Calculated properties

Crystal & Symmetry & Method & Formation energy from the elements [eV per atom] \\
\hline
ScNiSi3 & Cmmm & r²SCAN+rVV10 & -0.66 \\